At the Meep, on r2SCAN with the gap of HSE06 level, Cd1 In1 Li1 Te4 Zn1 (space group #82) (gap: HSE06, wavelength: 248, period: 100, width: 30, height: 150) shows a wire-grid PER at 248 nm of 44.7 dB and a WGP transmission T (λ = 248 nm) of 40 %. At the anisotropic Eliashberg theory in r2SCAN level, Nb19Ge5 (space group Pmmm) (spin-orbit: if heavy) shows an anisotropic Eliashberg T_c (r2SCAN, with any spin-orbit correction) of 22.0 K.